Computed values

formula & symmetry & case & functional & result \\
\hline
boron nitride & R3m, No. 160 & - & r²SCAN+rVV10, without spin-orbit coupling, averaged at 300 K, over all directions & mean hole effective mass m$_h$* 0.92 m_e \\
Ti$_2$V$_2$Mo$_6$ZnGe$_3$C$_8$ & Aem2, No. 39 & (0 0 1) facet, slab: large & r2SCAN & ΔE_F* (r2SCAN) -1.97 eV \\